Computed values

Within r2SCAN+U+rVV10, WF3 (Pnma) is found to have a volume per atom of 14.1 Å³ per atom.
K2CrMnP2 (Pccm) was studied in r²SCAN, where its net spin moment equals 0.00 Bohr magnetons per atom.
Rb3Fe4Cl12 (R-3) was studied in r2SCAN+U, where its maximum on-site magnetic moment equals 4.02 μB, its magnetisation μ_0M equals 0.00 T and its magnetic energy difference ΔE = E_other − E_FM (lowest-energy other order) equals -99 meV per magnetic atom.
Within r²SCAN, Rb2Ba4Si2O9 (C2/m) is found to have a net spin moment of 0.00 Bohr magnetons per atom.
Within r²SCAN, FeNiAs (P-62m) is found to have a B_0 of 145 GPa.
Cs2HgSnTe4 (I-42m) was studied in r2SCAN+rVV10, where its crystal density equals 5.86 g/cm³, its energy relative to the most stable decomposition products equals -23 meV/atom and its E_coh equals 2.70 eV/atom.
Li2InIO6 (R3) was studied in PBE, where its heat of formation equals -1.17 eV/atom.
Within HSE06, Ca2CdN2 (I4/mmm) is found to have a calculated minimum vertical gap between the valence and conduction bands of 1.73 eV.
Within r²SCAN, Lu2NiGa3 (Cm) is found to have a crystal density of 9.54 g/cm³, an energy relative to the most stable decomposition products of 30 meV/atom, an E_coh of 4.31 eV/atom and a N(E_F) of 0.36 per eV per atom.
CeRe4B4 (P42/nmc) was studied in r²SCAN, where its calculated band gap E_g equals 0.00 eV.
Ba5Ir5Ga (Amm2) was studied in r²SCAN, where its heat of formation equals -0.33 eV/atom.
Within r2SCAN+U, MnRu2O6 (P-31m) is found to have a volume per atom of 10.7 Å³ per atom.
YAuO2 (R-3m) was studied in HSE06, where its calculated minimum vertical gap between the valence and conduction bands equals 3.58 eV.
FeSiN2 (Pna21) was studied in r²SCAN, where its volume per atom equals 10.3 Å³ per atom.
YCo3Si2 (P6/mmm) was studied in r²SCAN, where its net spin moment equals 0.00 Bohr magnetons per atom.
Within PBEsol, rhombohedral KNbO3 (R3m) is found to have a crystal density of 4.65 g/cm³. Experiment gives KNbO3 (Amm2) a density of 4.59 g/cm³ (298 K).
Within r2SCAN+U+rVV10, NiMnCl6 (R-3) is found to have a calculated minimum vertical gap between the valence and conduction bands of 0.66 eV.
Within HSE06, CdCO3 (R32) is found to have a calculated band gap E_g of 4.60 eV.
Within r²SCAN, ZnSnP2 (R3m) is found to have a crystal density of 4.51 g/cm³, an energy relative to the most stable decomposition products of 57 meV/atom and an E_coh of 3.09 eV/atom. When ZnSnP2 (chalcopyrite, I-42d) is measured, the density is 4.52 g/cm³ (298 K, X-ray).
Li3Pt2Sb2 (I-42d) (nonmagnetic calculation) was studied in r²SCAN, where its heat of formation equals -0.73 eV/atom.
YNiTl2 (Cmcm) was studied in r²SCAN, where its calculated band gap E_g equals 0.00 eV.
Within r2SCAN+rVV10, Cs5CuO2Se (P4/mmm) is found to have a crystal density of 4.40 g/cm³, an energy relative to the most stable decomposition products of 9 meV/atom and an E_coh of 3.06 eV/atom.
NaScF4 (I41/a) was studied in r²SCAN, where its crystal density equals 3.38 g/cm³ and its E_coh equals 5.25 eV/atom.
RbVOF3 (P4mm) was studied in r2SCAN+rVV10, where its crystal density equals 3.69 g/cm³, its energy relative to the most stable decomposition products equals 60 meV/atom and its E_coh equals 4.95 eV/atom.
SrIrSi (P4/nmm) was studied in r²SCAN, where its net spin moment equals 0.00 Bohr magnetons per atom.
Within r2SCAN+U+V, AgNiF3 (Cmcm) (element: Ni) is found to have a mean U_LR (r2SCAN) of 6.28 eV and a mean linear-response V (metal–ligand, r2SCAN) of 0.90 eV.
NaInO2 (R-3m) was studied in r²SCAN, where its crystal density equals 5.70 g/cm³, its energy relative to the most stable decomposition products equals -171 meV/atom and its E_coh equals 4.17 eV/atom.
KY3F10 (Fm-3m) was studied in r²SCAN, where its heat of formation equals -4.30 eV/atom.
Within r2SCAN+rVV10, alpha-B6O is found to have a heat of formation of -0.76 eV/atom.
Within an optimally tuned hybrid (PBE-based), Rb2TeSe4 (C2/m) is found to have a SR exact-exchange weight from optimal tuning of 28.8 % and a spread Ω of the Wannier function used in the optimal tuning of 2.37 Å².
Within r2SCAN+rVV10, Ba2Sr2As2Te (R-3m) is found to have a volume per atom of 38.2 Å³ per atom.
Within r²SCAN, MnBeSi (P21/m) is found to have a heat of formation of -0.04 eV/atom.